DFT results

* VF$_{3}$ + F⁺ + 2e⁻ channel in the electron ionization of gas-phase VF$_{4}$: r2SCAN-D4//ωB97X-D3(BJ) (remark: not checked against measurements; a structure keeps a stray imaginary mode) thermochemical reaction threshold ΔE(0 K) 22.58 eV